First-principles data

compound; symmetry; case; functional; remark; result
rhombohedral ZnInAsTe; R3m; -; r2SCAN+rVV10; -; m_e* 0.05 m_0
tetragonal Ca2LaNi (110) surface; P4mm; slab thickness = 10.0 Å; GGA-PBEsol; -; N(E) within ~0.2 eV of E_F 1.004 states/eV per atom
cubic Cs2MnI6; Fm-3m; -; HSE06 hybrid DFT; doubtful: the cell isn't fully relaxed; largest on-site spin moment 3.972 μ_B
monoclinic AsNbO4; P2_1; neutral vacant As site, 24-atom simulation cell; WC; -; "net spin magnetization integrated over the cell 1 μ_B; largest on-site spin moment 0.150 μ_B"
orthorhombic Nb3TaC3; Cmcm; -; PET-OMAD-S (machine-learned potential); -; average volume per atom 12.3 Å3/atom
monoclinic Zr2Sn2S7Se; Pm; isolated sheet, 2L; GW (G0W0@PBEsol); -; calculated bandgap energy 1.14 eV
SrIrZnO5; C2/c; -; BEEF-vdW; -; "N(E) within ~0.4 eV of E_F 0.469 states/eV per atom; spin polarization near E_F -1.72 %; largest on-site spin moment 1.123 μ_B"
rhombohedral Ni3Sn2 (10-11) surface; R-3m; slab thickness = 13.2 Å; r2SCAN+rVV10; -; N(E) within ~0.2 eV of E_F 0.657 states/eV per atom